Relaxed structures from a DFT study of the ligand transfer F* + Hacac → acac* + HF, which hands acac to a top Sn atom (originally bonded to 5 O and 1 F) on fluorinated rutile SnO2(110), with 9.3 F per nm²

They can include metastable forms and reference structures, such as a clean host or a free molecule. Learned potentials proposed many of the starting structures, and made any amorphous part.

A slab (C5F23H7O86Sn48, net moment 0.1 μB), relaxed in r2SCAN+rVV10 with the first 78 atoms held:
169
Lattice="11.7086 0 0 4.0184 10.9974 0 0 0 32.5" pbc="T T F"
F 2.622 1.834 6.001
F 5.241 3.667 6.001
F 7.865 5.499 6.001
F 10.487 7.33 6.001
F 13.108 9.16 6.001
F 4.019 10.996 6
F 7.162 0.92 6.77
F 9.783 2.751 6.77
F 12.404 4.586 6.769
F 3.317 6.419 6.77
F 5.939 8.251 6.77
F 8.559 10.085 6.769
Sn 11.705 0.003 7.896
Sn 2.618 1.837 7.897
Sn 5.239 3.67 7.898
Sn 7.86 5.502 7.898
Sn 10.481 7.336 7.897
Sn 13.102 9.168 7.897
O 9.626 0.187 8.003
O 4.697 1.655 8.011
O 12.247 2.02 8.004
O 7.318 3.487 8.01
O 3.159 3.853 8.006
O 9.939 5.321 8.011
O 5.781 5.686 8.006
O 12.56 7.154 8.012
O 8.402 7.519 8.005
O 3.473 8.987 8.01
O 11.023 9.352 8.005
O 6.094 10.82 8.011
Sn 5.851 0.004 8.1
Sn 8.472 1.837 8.101
Sn 11.093 3.67 8.098
Sn 13.714 5.503 8.1
Sn 4.627 7.336 8.1
Sn 7.248 9.169 8.099
O 7.161 0.921 9.353
O 9.782 2.755 9.352
O 12.402 4.587 9.352
O 3.316 6.42 9.352
O 5.937 8.254 9.352
O 8.558 10.087 9.352
O 11.704 0.006 9.982
O 2.617 1.838 9.983
O 5.239 3.671 9.983
O 7.86 5.503 9.983
O 10.481 7.336 9.983
O 13.102 9.17 9.983
Sn 1.308 0.92 11.277
Sn 3.929 2.753 11.277
Sn 6.55 4.586 11.278
Sn 9.171 6.419 11.278
Sn 11.792 8.252 11.277
Sn 14.413 10.085 11.277
O 9.217 0.772 11.363
Sn 7.162 0.921 11.416
O 5.106 1.071 11.364
O 11.839 2.604 11.364
Sn 9.783 2.753 11.415
O 7.727 2.903 11.363
O 2.751 4.437 11.364
Sn 12.404 4.586 11.414
O 10.348 4.736 11.364
O 5.373 6.27 11.362
Sn 3.317 6.42 11.415
O 12.969 6.569 11.362
O 7.994 8.103 11.363
Sn 5.938 8.252 11.415
O 3.882 8.402 11.363
O 10.614 9.936 11.362
Sn 8.559 10.085 11.415
O 6.503 10.235 11.362
O 11.706 0.004 12.594
O 2.618 1.837 12.595
O 5.239 3.671 12.595
O 7.86 5.504 12.595
O 10.482 7.336 12.595
O 13.102 9.169 12.594
O 7.161 0.924 13.46
O 9.781 2.757 13.461
O 12.401 4.591 13.46
O 3.312 6.425 13.46
O 5.934 8.258 13.459
O 8.556 10.089 13.46
Sn 11.705 0.008 14.627
Sn 2.617 1.84 14.626
Sn 5.24 3.675 14.634
Sn 7.856 5.503 14.635
Sn 10.479 7.338 14.625
Sn 13.1 9.172 14.626
O 9.649 0.156 14.694
O 4.674 1.691 14.707
O 12.27 1.989 14.69
O 7.295 3.52 14.697
O 3.183 3.821 14.701
O 9.912 5.355 14.711
O 5.802 5.656 14.687
O 12.535 7.19 14.707
O 8.424 7.486 14.698
O 3.448 9.024 14.709
O 11.045 9.32 14.692
O 6.071 10.854 14.705
Sn 5.851 0.008 14.768
Sn 8.471 1.839 14.774
Sn 11.091 3.671 14.773
Sn 13.713 5.505 14.774
Sn 4.626 7.339 14.773
Sn 7.247 9.169 14.772
O 7.17 0.907 16.082
O 9.788 2.738 16.083
O 12.399 4.587 16.076
O 3.318 6.42 16.076
O 5.941 8.25 16.078
O 8.57 10.08 16.075
O 11.691 0.031 16.702
O 2.607 1.843 16.697
O 5.248 3.686 16.707
O 7.841 5.504 16.709
O 10.47 7.36 16.698
O 13.085 9.195 16.701
Sn 3.919 2.767 17.928
Sn 9.163 6.43 17.931
Sn 11.79 8.255 17.94
Sn 14.417 10.089 17.936
Sn 1.303 0.931 17.953
O 5.081 1.11 18.041
O 7.705 2.936 18.046
Sn 6.547 4.589 17.995
O 12.939 6.609 18.047
O 3.86 8.44 18.045
O 9.22 0.732 18.143
O 11.855 2.579 18.079
O 2.76 4.415 18.058
O 10.315 4.774 18.063
O 5.392 6.242 18.086
O 8.017 8.09 18.07
O 10.644 9.917 18.147
Sn 8.545 10.099 18.146
O 6.473 10.277 18.055
Sn 7.148 0.934 18.16
Sn 9.78 2.761 18.161
Sn 12.396 4.596 18.155
Sn 3.313 6.424 18.155
Sn 5.935 8.256 18.157
F 11.702 0.003 19.289
F 2.623 1.841 19.282
F 5.184 3.677 19.28
F 7.871 5.556 19.282
F 10.479 7.341 19.285
F 13.134 9.139 19.282
O 6.961 1.248 20.139
F 9.788 2.735 20.074
F 12.384 4.612 20.061
F 3.285 6.455 20.059
F 5.935 8.291 20.062
F 8.548 10.139 20.061
O 7.177 3.684 21.096
H 10.483 9.87 21.136
H 12.257 9.916 21.124
C 7.3 0.813 21.319
C 11.361 10.342 21.579
C 7.587 3.119 22.111
C 7.581 1.709 22.321
H 11.394 10.136 22.646
H 9.254 4.064 22.994
H 7.751 4.992 23.15
C 8.182 3.995 23.196
H 7.865 1.335 23.293
H 8.037 3.551 24.179
